Relaxed structures from a DFT study of the reaction NbCl5* + H* → NbCl4* + HCl* on Si-terminated NbSi2(10-12) precovered with 9.8 H per nm²

They can include metastable forms and reference structures, such as a clean host or a free molecule. Learned potentials proposed many of the starting structures, and made any amorphous part.

A slab (H15Nb27Si60), relaxed in rev-vdW-DF2 with the first 45 atoms held:
102
Lattice="14.3393 0 0 -4.658 10.7008 0 0 0 25" pbc="T T F"
Si 10.837 1.617 6
Si 6.56 2.243 6.037
Si -0.275 5.184 6
Si 9.787 5.81 6.037
Si 2.952 8.751 6
Si -1.325 9.377 6.037
Si 13.782 0.504 6.487
Si 2.67 4.071 6.487
Si 5.897 7.638 6.487
Nb 8.364 0.541 6.881
Si 4.105 1.081 6.863
Nb 11.592 4.108 6.881
Si 7.332 4.648 6.863
Nb 0.479 7.674 6.881
Si 10.559 8.215 6.863
Nb 0.284 2.986 7.313
Nb 3.511 6.553 7.313
Nb 6.738 10.12 7.313
Nb 1.702 0.082 7.744
Nb 4.929 3.648 7.744
Nb 8.156 7.215 7.744
Si 9.119 3.031 7.763
Si -1.993 6.598 7.763
Si 1.234 10.165 7.763
Si 12.238 1.901 8.138
Si 1.126 5.468 8.138
Si 4.353 9.035 8.138
Si 6.803 2.023 8.588
Si 2.526 2.649 8.626
Si 10.03 5.59 8.588
Si 5.753 6.216 8.626
Si -1.082 9.157 8.588
Si 8.981 9.783 8.626
Si 9.748 0.911 9.076
Si -1.364 4.478 9.076
Si 1.863 8.045 9.076
Nb 4.331 0.947 9.47
Si 0.071 1.487 9.451
Nb 7.558 4.514 9.47
Si 3.298 5.054 9.451
Nb 10.785 8.081 9.47
Si 6.525 8.621 9.451
Nb 10.589 3.393 9.901
Nb -0.523 6.96 9.901
Nb 2.704 10.526 9.901
Nb 12.003 0.49 10.341
Si 5.094 3.453 10.302
Nb 0.904 4.065 10.313
Si 8.31 6.994 10.311
Nb 4.105 7.626 10.305
Si -2.826 10.578 10.314
Si 8.201 2.294 10.697
Si 11.437 5.848 10.697
Si 0.348 9.383 10.686
Si 9.266 9.58 11.122
Si 2.748 2.46 11.233
Si 12.868 3.051 11.232
Si 5.98 6.015 11.221
Si 1.706 6.627 11.188
Si 4.952 10.179 11.185
Si 5.703 1.352 11.685
Si 8.921 4.922 11.722
Si -2.144 8.455 11.686
Nb 3.557 4.983 11.98
Nb 0.315 1.338 12.104
Si 10.327 1.932 12.072
Nb 6.821 8.518 12.072
Si 2.573 9.011 12.11
Si -0.72 5.407 12.194
Nb 3.372 0.218 12.368
Nb 6.578 3.765 12.373
Nb 9.724 7.391 12.422
Nb 11.165 4.404 12.823
Nb 7.948 0.841 12.875
Si 1.247 4.141 12.91
Si 4.403 7.482 12.892
Si 12.007 0.382 12.96
Nb 0.114 7.974 12.954
Si 4.191 2.791 13.244
Si 7.34 6.113 13.243
H 8.434 8.599 13.249
H 1.902 0.877 13.358
Si -3.536 9.723 13.385
Si -2.315 6.753 13.527
Si 0.929 10.368 13.508
H -0.066 0.157 13.605
H 0.783 2.753 13.575
Si 8.892 3.287 13.608
Si 2.245 6.45 13.804
Si 5.157 9.793 13.804
Si 12.596 2.489 13.874
H 4.184 0.31 14.158
H 9.064 0.517 14.349
H 0.682 6.753 14.255
H 6.641 0.448 14.447
H -1.256 7.646 14.388
H 0.809 9 14.448
H 3.77 2.63 14.685
H -3.304 9.619 14.869
H 13.323 2.316 15.194
H 5.418 9.458 15.247
H 2.551 6.206 15.258
